Calculated properties

When a bilayer of α-In2Se3-type In2S3 (fourfold side up) on α-In2Se3-type In2S3 (fourfold side down) in AbBcA AcBbA stacking (at -4% biaxial strain, sites lettered from the bottom, anions in capitals) is calculated with HSE06-D3(BJ) on r²SCAN+rVV10 geometries (remark: not checked against measurements; a layer's own planes slip at some shifts, so it may keep its form only by symmetry; sensitive to the layer spacing, which this method didn't relax), the relative stacking energy (AbBcA BaCcB set to zero) is 116.72 meV per unit cell.